Computed values

- α-quartz SiO₂(0001) with 9.7 geminal silanols per nm², band of the bend of OH bonded to Si (3 modes per cell) at the reacting site before the step O-H* + SiMe3(NMe2) → O-SiMe3* + HNMe2, 1.4 nm² cell: rev-vdW-DF2 (remark: not checked against measurements) IR band intensity per simulation cell (electric field along the surface normal) 13 km/mol